| compound | symmetry | case | method | remark | surface energy [J/m²] | expt. |
|---|---|---|---|---|---|---|
| Cd2GeSe4 | I-42m | (101) surface, 5.2 Å film | PET-MAD-S 1.6 (machine-learned potential) | - | 0.25 | - |
| YbFe2 | P63/mmc | (10-10) surface, 4.3 Å film | optPBE-vdW | doubtful: it includes the strain energy of another functional's geometry | 0.94 | - |
| LaAgGa2Al | I-4m2 | (1 0 0) facet, t_film = 4.3 Å | SevenNet-0 (machine-learned potential) | - | 0.90 | - |
| VS | Pnma | (010) surface, 6.3 Å film | r2SCAN meta-GGA | - | 1.07 | - |
| CaAg3Ga3 | P2_1/m | (0 1 0) facet, t_film = 8.7 Å | HSE06 hybrid DFT | doubtful: it includes the strain energy of another functional's geometry | 0.75 | - |
| cubic ZrN | - | (1 1 0) facet, t_film = 9.7 Å | DFT (PBEsol) | - | 2.84 | - |
| AgSn4Sb5 | I4/mmm | (0 0 1) facet, t_film = 15.0 Å | HSE06 hybrid DFT | doubtful: it includes the strain energy of another functional's geometry | 0.24 | - |
| RuCoNiAl | I-4m2 | (1 0 0) facet, t_film = 5.4 Å | HSE06 hybrid DFT | doubtful: it includes the strain energy of another functional's geometry | 2.07 | - |
| NiSn | P6/mmm | (10-11) facet, t_film = 5.2 Å | r2SCAN meta-GGA | - | 1.00 | - |
| anti-post-perovskite V3PN | - | (1 1 0) facet, t_film = 5.9 Å | HSE06 hybrid DFT | doubtful: it includes the strain energy of another functional's geometry | 2.22 | - |
| cubic BaF2 | - | (1 1 0) facet, t_film = 6.5 Å | DFT (PBEsol) | - | 0.47 | BaF2 (fluorite, Fm-3m): surface energy = 0.28 J/m² (controlled cleavage) |
| Hf3Ti2TaN6 | C2/m | (010) surface, 14.0 Å film | DFT (PBEsol) | - | 2.78 | - |
| HfZrCSi | P4/mmm | (110) surface, 12.5 Å film | r2SCAN+SOC | doubtful: it includes the strain energy of another functional's geometry | 0.99 | - |
| MgHf2O5 | Cmcm | (0 0 1) facet, t_film = 10.4 Å | r2SCAN+rVV10 | doubtful: it includes the strain energy of another functional's geometry | 2.10 | - |
| NaCl-type CeO | - | (1 1 0) facet, t_film = 12.2 Å | WC | doubtful: it includes the strain energy of another functional's geometry | 1.76 | - |
| Mg4RhNi | P4/mmm | (1 1 0) facet, t_film = 6.6 Å | PET-OMat-S (machine-learned potential) | - | 1.15 | - |
| FeCo3Ge | Cmcm | (0 0 1) facet, t_film = 4.0 Å | r2SCAN meta-GGA | - | 1.98 | - |
| CaFePN | P4/nmm | (1 0 0) facet, t_film = 5.4 Å | MACE-MPA-0 (machine-learned potential) | - | 1.67 | - |
| MgCoB | P4/nmm | (1 0 0) facet, t_film = 10.5 Å | MACE-MPA-0 (machine-learned potential) | - | 1.73 | - |
| MnFe5Ni4 | P4mm | (110) surface, 3.4 Å film | SevenNet-l3i5 (machine-learned potential) | - | 1.50 | - |
| Y2ScTe2 | P4/mbm | (100) surface, 12.0 Å film | DFT (PBEsol) | - | 0.97 | - |
| In2Ga2AsSb3 | P3m1 | (11-20) facet, t_film = 8.8 Å | HSE06 hybrid DFT | doubtful: it includes the strain energy of another functional's geometry | 0.31 | - |
| Mn | Cmcm | (0 1 0) facet, t_film = 13.7 Å | HSE06 hybrid DFT | doubtful: it includes the strain energy of another functional's geometry | 3.27 | - |
| SrAg2Te2 | P-3m1 | (11-20) facet, t_film = 6.9 Å | HISS | doubtful: it includes the strain energy of another functional's geometry | 0.41 | - |
| Fr4TlBr5 | I4 | (1 1 0) facet, t_film = 16.0 Å | MS0 | doubtful: it includes the strain energy of another functional's geometry | 0.14 | - |
| RuPt2Ni2Al5 | P4mm | (1 1 0) facet, t_film = 4.2 Å | r2SCAN meta-GGA | - | 1.70 | - |
| VW8 | I4/mmm | (1 1 0) facet, t_film = 19.9 Å | HSEsol | doubtful: it includes the strain energy of another functional's geometry | 3.95 | - |
| Ag2In | Pnma | (010) surface, 8.4 Å film | r2SCAN+SOC | doubtful: it includes the strain energy of another functional's geometry | 0.83 | - |
| Mg2AgGaS4 | I-42m | (1 0 0) facet, t_film = 14.2 Å | DFT-LDA | doubtful: it includes the strain energy of another functional's geometry | 1.04 | - |
| Rb5Cl4I | I4/mmm | (1 0 0) facet, t_film = 9.6 Å | PET-OMat-S (machine-learned potential) | - | 0.16 | - |
| Ba4Bi2O | I4mm | (1 0 0) facet, t_film = 7.8 Å | r2SCAN meta-GGA | - | 0.64 | - |
| MgY2 | Cmcm | (001) surface, 8.1 Å film | r2SCAN meta-GGA | - | 1.04 | - |